DFT results

BeO [P63mc], wurtzite structure, in tension along [2-1-10], other stresses relaxed / r2SCAN meta-GGA (remark: past the first instability in r2SCAN) / volume change at 22.5% tensile strain: 10.7 % / volume change at 25% tensile strain: 11.5 % / volume change at 27.5% tensile strain: 12.2 % / volume change at 30% tensile strain: 12.7 % / volume change at 32.5% tensile strain: 13.1 %
tetragonal VAl₃ [I4/mmm], D0₂₂, (001)[110] shear, other stress components relaxed / r2SCAN meta-GGA (remark: run without spin, though a magnetic state lies lower at the highest stress) / ΔV/V0 at shear strain γ = 1.4%: 0.0 % / ΔV/V0 at shear strain γ = 3.5%: 0.1 % / ΔV/V0 at shear strain γ = 7%: 0.5 % / ΔV/V0 at shear strain γ = 10.5%: 1.1 % / ΔV/V0 at shear strain γ = 14%: 1.9 % / ΔV/V0 at shear strain γ = 17.5%: 2.8 %
cubic InAs [F4̄3m], uniaxial tension along [111] superimposed on a constant hydrostatic pressure of 8 GPa, other stress components relaxed, stress and strain relative to the hydrostatic state / r2SCAN meta-GGA / volume change at 30% tensile strain: 9.4 %
NiSi2 [Fm-3m], fluorite-type structure, in shear on (001) along [100], other stresses relaxed / r2SCAN meta-GGA / ΔV/V0 at shear strain γ = 19.2%: 1.4 % / ΔV/V0 at shear strain γ = 20.1%: 1.5 % / ΔV/V0 at shear strain γ = 21%: 1.6 % / ΔV/V0 at shear strain γ = 24.5%: 2.0 % / ΔV/V0 at shear strain γ = 28%: 2.3 % / ΔV/V0 at shear strain γ = 31.5%: 2.5 %
cubic HfC [Fm3̄m], fully relaxed (111)[112̄] shear deformation / r2SCAN meta-GGA (remark: past the first instability in r2SCAN) / ΔV/V0 at shear strain γ = 21%: 3.9 % / ΔV/V0 at shear strain γ = 24.5%: 5.3 % / ΔV/V0 at shear strain γ = 28%: 6.8 % / ΔV/V0 at shear strain γ = 31.5%: 8.5 % / ΔV/V0 at shear strain γ = 35%: 10.3 % / ΔV/V0 at shear strain γ = 38.5%: 12.3 %
PtAl2 [Fm-3m], fluorite-type structure, in shear on (111) along [1-10], other stresses relaxed / r2SCAN meta-GGA / ΔV/V0 at shear strain γ = 1.4%: 0.0 % / ΔV/V0 at shear strain γ = 3.5%: 0.0 % / ΔV/V0 at shear strain γ = 7%: 0.0 % / ΔV/V0 at shear strain γ = 8.8%: -0.1 %